First-principles data

Fm-3m HfC(100) on R3m CsGeI3(11-20) by r²SCAN+rVV10 -> shortest distance across 3.03 Å, interface dipole 0.219 eV
orthorhombic copper monotelluride (001)/monoclinic ditellurium pentoxide (100) interface by r²SCAN+rVV10 -> shortest distance across 1.92 Å, interface dipole -3.37 eV
cubic niobium(110)/orthorhombic disilicon dinitride oxide (110) interface by r²SCAN+rVV10 -> shortest distance across 2.16 Å, interface dipole 0.250 eV
cubic palladium diantimonide (100)/cubic silicon(111) interface by r²SCAN+rVV10 -> shortest distance across 2.49 Å